Compound  Symmetry  Functional  Electron work function [eV]
(40-1) Ca5Sm2Rh surface  C2/m  PBEsol  2.9